Calculated properties

| Crystal | System | Theory | Remark | Infrared intensity (per cell, field normal to the surface) [km/mol] |
|---|---|---|---|---|
| α-cristobalite SiO2(101) with 4.9 single silanols per nm² | band of the Si-O stretch of OH bonded to Si (mixed with the motion of the slab's own bonds; the higher in wavenumber of 2 such; 2 modes per cell) at the reacting site after the step O-SiMe3* + SiCl4 → O-SiCl3* + SiMe3Cl (earlier: SiMe3(NMe2) binds at O-H and loses NMe2 as HNMe2), 1.6 nm² cell | HSE06-D3(BJ) | not checked against measurements; the product may have lower forms | 39 |